B4As3P (P-43m) was studied in GFN1-xTB (tight binding), where its calculated direct band gap equals 1.431 eV. C14H14Cl2HgN2O (P-1) (at 3 GPa) was studied in HSE06+D3, where its calculated direct band gap equals 2.985 eV and its hole effective mass mh* harmonically averaged over directions equals 3.406 m₀.